Computed values

1. zinc-blende SiGe in F-43m, interstitial B, an ordered alloy, charge +1, C3v symmetry, atom: the defect's B, with 1 Si and 4 Ge as neighbours: DFT-r2SCAN (remark: the structure may be metastable in r2SCAN; further local modes may be missing) Einstein frequency along the stiffest axis (all other atoms fixed) 655 1/cm, Einstein wavenumber along the intermediate principal axis (all other atoms fixed) 359 1/cm, Einstein wavenumber along the softest principal axis (all other atoms fixed) 358 1/cm
2. initially bare (100)-oriented MgO after a surface uptake of 8.5 × 10¹⁴ HBr/cm², 1.41 nm^2 surface supercell: r2SCAN+rVV10 (remark: a rebuilt layer, which a real surface needn't reach) N$_{broken}$ (back bonds, per cell) 20
3. the gas-phase ion-pair formation e⁻ + BiO → Bi⁺ + O⁻ + e⁻: ωB97M-V//ωB97X-D3(BJ) (remark: not checked against measurements; an atom's spin-orbit lowering may be too small) thermodynamic energy threshold E$_{thr}$ at 0 K 9.27 eV
4. aqueous cleavage of the Si-B bond of Si(OH)3-BH3⁻ (a cluster model of boron-doped silicon) by HF, with 3 extra water molecules treated explicitly, 1 mol L⁻¹ etchant, direct pathway involving no adduct: r2SCAN-D4/SMD//B3LYP-D4 (remark: this method missed its lab check; the change with temperature is unreliable) base-10 logarithm of the per-bond Eyring rate in s⁻¹ at 80 °C and an etchant concentration of 1 mol L⁻¹ 2.7
5. monoclinic ZrO$_{2}$(-111), hydroxylated (4.5 bridging OH per nm²), reaction C4H9O2* + H2 → C4H10O2 + H* at a full inhibitor layer of butanal (bound by butanal + H* → C4H9O*; 3.0 per nm²), 1.33 nm² slab cell, gas phase at 10 Pa: transition-state theory on r2SCAN+rVV10 (remark: this method missed its lab check on layers' densities and losses; the reference surface relaxed to a lower form) activation energy of the reaction from the adsorbed state, from the local Arrhenius slope at 250 °C 1.25 eV, log10 of the pre-exponential factor for the reaction from the adsorbed state in s⁻¹ at 250 °C 10.8, lg(k/s⁻¹) for the reaction starting from the adsorbed state, 250 °C -1.3, log10 of the reverse rate constant in s⁻¹ at 250 °C 12.2, E$_{a}$ for desorption of the gaseous product (Arrhenius, 250 °C) 1.52 eV, log10(ν$_{des}$ / s⁻¹) of the gaseous product at 250 °C 18.4
6. benzaldehyde adsorbed on amorphous HfO2 with 6.7 OH per nm², not dissociated, surface concentration 0.84E14 cm-2: rev-vdW-DF2//r2SCAN+rVV10 (remark: not checked against measurements; one small patch, and a learned potential made the glass) adsorption energy, negative when adsorption is favourable -1.15 eV
7. amorphous In-Zn oxide (In:Zn = 1:1), O atom (bonded to 3 In at 2.05 to 2.08 Å), defect-free, quenched sample 2: HSE06 on r2SCAN geometries (remark: such values missed their lab check; a learned potential made the glass) ¹⁷O C_Q 5.05 MHz
8. am-SiO$_{2}$ with a surface OH concentration of 4.1 per nm², C atom (in C8H18MoN2; bonded to 3 H and C; one of 6 alike) of the adsorbed product of the step O-H* + O-Mo(NtBu)2(NMe2)* → (O)2Mo(NtBu)2* + HNMe2 (earlier: Mo(NtBu)2(NMe2)2 binds at O-H and loses NMe2 as HNMe2), surface coverage 0.69 nm⁻²: PBEsol ΔSCF on r2SCAN+rVV10 geometries (remark: its lab check passed, but had no case like this; one small patch, and a learned potential made the glass; the surface is metastable, as it has a lower form; the product may have lower forms) C 1s binding energy (referenced to the vacuum level of the adsorbate-free surface, calibrated to one measured line) 289.97 eV
9. monoclinic ZrO$_{2}$ (P21/c) in which yttrium takes 12.5% of the metal sites by successively filling neighboring metal planes normal to the polar phase's c axis and is compensated by vacancies at 3.12% of the oxygen positions, variable-cell relaxation to zero stress, Zr$_{28}$Y$_{4}$O$_{62}$ supercell: r2SCAN+rVV10 average Bader charge of Y 2.23 e, average Bader charge of Zr 2.67 e, average Bader charge of O -1.35 e
10. a-In–Ga–Zn–O with cation ratio In:Ga:Zn = 5:1:3, O atom (bonded to 2 In and 1 Zn; 3.91 Å from the defect) at interstitial H (charge -1; as H on metal; nearest metals In at 2.0 Å, In at 2.0 Å, Zn at 2.4 Å, Zn at 2.8 Å and In at 3.6 Å): LAK on r2SCAN geometries (remark: such values missed their lab check; a learned potential made the glass; usually not the lowest form at this charge) ¹⁷O C_Q 3.46 MHz
11. diamond-cubic germanium in Fd-3m, cubic, $\mathrm{Mg_{i}}$, defects of charge +2 at 1 × 10²⁰ cm⁻³, no scattering by free electrons or holes: HSE06 (partly with r2SCAN force constants) + T-matrix and Boltzmann transport (remark: the same calculation in r2SCAN missed its lab check on dopants that give free carriers) mean phonon-defect scattering rate at 0.5 THz (force-constant perturbation only) 0.0021 ns⁻¹, mean phonon-defect scattering rate at 1 THz (force-constant perturbation only) 0.046 ns⁻¹, mean phonon-defect scattering rate at 1.5 THz (force-constant perturbation only) 0.38 ns⁻¹, mean phonon-defect scattering rate at 2 THz (force-constant perturbation only) 9.4 ns⁻¹, mean phonon-defect scattering rate at 3 THz (force-constant perturbation only) 37 ns⁻¹, mean phonon-defect scattering rate at 4 THz (force-constant perturbation only) 40 ns⁻¹
12. HF-induced Si–Si bond scission in the silicon model cluster SiH$_{2}$(OH)–SiH$_{3}$ in the aqueous phase, 3 additional explicit water molecules, 1 M etchant, associative mechanism: PBE0-D3(BJ)/SMD//B3LYP-D4 (remark: this method missed its lab check) Gibbs free energy barrier at 25 °C (largest rise from the reactants or any preceding minimum) 83.7 kJ/mol, base-10 logarithm of the per-bond Eyring rate in s⁻¹ at 25 °C and an etchant concentration of 1 mol L⁻¹ -1.9
13. a shorted capacitor of polar (Pca21) Hf0.5Zr0.5O2 (001) between Ti-ended TiN(111) electrodes, 10 cation planes thick, ordered alloy, rock-salt TiN strained to fit the film, abrupt single-domain model, polarization counted from cubic fluorite: spin-polarized r2SCAN+rVV10 on geometries relaxed without spin (remark: the same calculation in HSE06 missed its lab check; the film became distorted at an interface) conduction-band offset from the electrode Fermi level (P away from the interface) 0.78 eV, electron Schottky barrier height with polarization pointing toward the interface 0.48 eV, depth of the valence-band maximum below the electrode Fermi level (P away from the interface) 3.80 eV, p-type SBH (polarization into the interface) 4.11 eV
14. β-Si$_{3}$N$_{4}$(0001) surface with 6.0 OH/nm² and 6.0 NH/nm², reaction O-H* + HfCl4 → O-HfCl3* + HCl (first ligand exchange), periodic surface cell, 1.50 nm²: RPBE//r2SCAN+rVV10 (remark: not checked against measurements) adsorption energy of the reactant before it reacts (negative values mean binding) 0.29 eV, overall reaction energy, from separated reactants to separated products 1.18 eV, reaction energy for the lowest-energy site found, between separated reactants and separated products 0.43 eV, energy of reaction from isolated reactants to adsorbed products, before any product desorbs 1.19 eV, energy cost of desorbing the gaseous product from the surface -0.01 eV
15. amorphous Al2O3 on amorphous InGaZnO4, Ga atom (bonded to 3 O at 1.76 to 1.91 Å and 1 N at 2.05 Å; bonded to the added N; 4.1 Å into the amorphous InGaZnO4 from the interface) at an O vacancy with added N (charge +3; spin moment 2 μB; 2.7 Å into the amorphous InGaZnO4 from the interface) in a stack: HSE06 ΔSCF (remark: atoms' shifts narrowly missed their lab check; one small model of the interface; the mean of any spin-split line; includes a wider rearrangement of the stack; atoms move off their sites) Ga 2p chemical shift relative to the same atom in the absence of the defect 0.71 eV
16. interstitial H in amorphous InGaZnO4 of low density (5.53 g/cm³), 168-atom sample no. 7, Fermi level at the conduction band minimum, against ½H2: DD-PBE0 (remark: a learned potential made the glass; the activation energy is too high, to judge by measurements) sum of the lowest formation energy and the long-range migration barrier, charge +1 0.75 eV
17. aqueous cleavage of the Si-Si bond of SiH2-SiH2 in the ring SiH2(SiH2)3 (a cluster model of amorphous silicon) by HF, 3 additional explicit water molecules, 1 M etchant, associative pathway, not the lowest path found: PBE0-D3(BJ)/SMD//B3LYP-D4 (remark: this method missed its lab check) Gibbs free energy barrier at 25 °C (largest rise from the reactants or any preceding minimum) 84.4 kJ/mol
18. scission by HF(aq) with H$_{3}$PO$_{4}$(aq) of the Si–N bond in the Si(NH$_{2}$)$_{3}$-NHSiH$_{3}$ cluster model of SiN_x, 3 additional explicit water molecules, 1 M preassociated etchant, associative pathway: ωB97M-V/SMD//B3LYP-D4 (remark: this method missed its lab check; probably overstates the barrier, as another protonated group would leave first; ωB97M-V's Si-N barriers are far below those from measured etch rates) activation free energy at 25 °C (largest rise from the reactants or any earlier minimum, on or off the pathway) 98.5 kJ/mol, common logarithm of the transition-state theory (TST) rate per bond per second with 1 molar pre-associated etchant at 25 °C -4.5
19. the gas-phase dissociation AlMe2(NSi2H6) → AlMe(NSi2H6) + CH3: B2GP-PLYP-D3(BJ)//ωB97X-D3(BJ) (remark: not checked against measurements) BDE at 0 K 3.49 eV
20. thermal ALD of ruthenium films on Ru(0001) from RuH$_{2}$(PF$_{3}$)$_{4}$, with N$_{2}$H$_{4}$ as the second reactant, doses: 10 Pa for 2 s then 100 Pa for 10 s, with 5 s purges: a mean-field microkinetic model on optB88-vdW//rev-vdW-DF2 (worse than guessing on published processes) (remark: this model missed its lab check; unlimited, CVD-like growth from an endless supply of gas) net number of Ru atoms deposited per unit area per cycle at 200 °C 0.30 atoms/nm², net number of Ru atoms deposited per unit area per cycle at 300 °C 0.23 atoms/nm², net number of Ru atoms deposited per unit area per cycle at 400 °C 0.34 atoms/nm²
21. zinc-blende GaAs in F-43m, Mg on Ga's site: r2SCAN with HSE06 band edges + a hydrogenic model with r2SCAN's band mass (remark: spin-orbit coupling matters here, and is left out; this method missed its lab check) (0/-) acceptor level above the valence band 0.03 eV, (0/-) acceptor level below the conduction band 1.33 eV; vs experiment: GaAs (F-43m): defect level above the valence band = 0.028 eV (for Mg, shallow acceptor), defect level above the valence band = 28.7 meV, or 0.0287 eV (for Mg, shallow acceptor ground state, low temperature, photoconductivity)
22. gaseous InMe2Cl⁻, doublet, anion of: chlorodimethylindium: ωB97X-D3(BJ) distance from central In to ligand C 2.212 Å, In–Cl distance 2.511 Å, C–In–C angle 113 °, angle between the In–C and In–Cl bonds 102 °
23. amorphous In-Ga-O with In:Ga = 1:1, O atom (bonded to 1 In and 2 Ga; 3.36 Å from the defect) at interstitial H (charge -1; as H on metal; nearest metals In at 1.7 Å, In at 2.0 Å, Ga at 3.2 Å, Ga at 3.5 Å and In at 3.5 Å): LAK on r2SCAN geometries (remark: such values missed their lab check; a learned potential made the glass; usually not the lowest form at this charge; includes a lasting rearrangement of the glass) ¹⁷O C_Q 5.70 MHz
24. a-In–Ga–Zn–O with cation ratio In:Ga:Zn = 5:1:6, O atom (bonded to 1 In, 1 Ga and 2 Zn; 2.79 Å from the defect) at an O vacancy holding two H (charge 0; as two H on metals; the missing O was bonded to 3 In; nearest metals In at 2.0 Å, In at 2.4 Å, In at 2.5 Å, In at 2.6 Å and In at 3.1 Å): DFT-r2SCAN (remark: not checked against measurements; a learned potential made the glass; includes a lasting rearrangement of the glass; with the core hole its sign may differ) O 1s BE shift (initial state only) vs. mean O BE of the defect-free film -0.14 eV, O 1s binding energy shift in the initial-state approximation, relative to the same atom without the defect -0.15 eV
25. self-trapped holes (a peroxide at charge +2) in amorphous In2O3, on atoms within a few Å of an O site at the top of the valence band, originally bonded to In at 2.14 Å, In at 2.21 Å, In at 2.31 Å, In at 2.31 Å: DD-PBE0 (remark: a learned potential made the glass; not checked against measurements, and a related check on crystals missed; a single hole may be bound too weakly; one site in one model) effective correlation energy U_eff -0.36 eV
26. crystalline InGaZnO$_{4}$ (R3m) at a substitutional Sr doping level of 3.1×10²¹/cm³ (Zn-site fraction 25%), Ga and Zn ordered into separate layers, periodic impurities in the neutral charge state, lattice vectors from r2SCAN before doping, SOC off: TASK on r2SCAN geometries (remark: not checked against measurements) zone-folding-corrected conduction-band group velocity relative to the undoped band's, at the Fermi level that one electron per dopant would give 1.01, fraction of spectral weight remaining in the unfolded conduction band at the one-electron-per-dopant filling level 90 %, Sr character of the CB (at E$_{F}$ for 1 e⁻ per dopant) 0.8 %, contribution of the replaced host atom to the conduction band before doping, at the Fermi level for one electron per dopant 1.9 %
27. B at the Σ3(112)[1-10] symmetric tilt GB in fcc Rh, interstitial occupancy, solute areal density of 2.83×10¹⁴ cm⁻²: r2SCAN + Landauer transport (remark: this method missed its lab check on pure metals' clean boundaries; may not be converged) solute-induced increase in specific grain boundary resistance -0.009 fΩ m², specific resistance 0.359 fΩ m², average electron reflection coefficient 45.3 %, Landauer conductance per unit cross-sectional area 1.263 ×10¹⁵ S/m²
28. diamond cubic Si in Fd-3m, Be on Si's site, charge -2, no free-carrier scattering, 1e20 defects/cm³: r2SCAN + T-matrix and Boltzmann transport (remark: this method missed its lab check on dopants that give free carriers) lattice thermal conductivity (T = 300 K, boundary mean free path Λ$_{b}$ = 20 nm) 16.3 W/(m·K), lattice thermal conductivity (T = 300 K, boundary mean free path Λ$_{b}$ = 100 nm) 38.1 W/(m·K), lattice thermal conductivity (T = 300 K, boundary mean free path Λ$_{b}$ = 1000 nm) 73.1 W/(m·K)
29. single Co adatom on a free-standing pristine 1T-HfS$_{2}$ monolayer, initial adsorption site, periodic layer of 48 atoms per supercell: HSE06+rVV10 on r2SCAN+rVV10 geometries highest occupied eigenvalue aligned to the electrostatic vacuum potential on the atom's side -5.13 eV, LUMO energy relative to the vacuum level on the atom's side -4.73 eV
30. gas-phase dissociative ionization e⁻ + TiCp2Me → TiCp2 + CH3⁺ + 2 e⁻: ωB97M-V//ωB97X-D3(BJ) (remark: not checked against measurements) thermodynamic energy threshold E$_{thr}$ at 0 K 11.82 eV
31. Si substituting for Cu at the coincidence interface of Al-terminated θ-CuAl2(001) with two sheets of graphene, one solute atom per 1.08 nm², matched at 3:20 surface cells, rotated by 15°, graphene strained by 3.5% and -0.4%: r2SCAN+rVV10 (remark: the same calculation in r2SCAN missed its lab check; an idealized interface, with no sites tried inside the graphene) Rice-Wang ΔW$_{sep}$ per solute, solute retained on the cleaved CuAl$_{2}$ surface (< 0 embrittling) 0.00 eV, change in Griffith work of interfacial separation due to the solute, per unit area, solute on the CuAl$_{2}$ free surface after cleavage 0.00 J/m²
32. the gas-phase dissociative electron attachment e⁻ + IF → I + F⁻: PBE0-D3(BJ)//ωB97X-D3(BJ) (remark: not checked against measurements) thermodynamic energy threshold E$_{thr}$ at 0 K -0.60 eV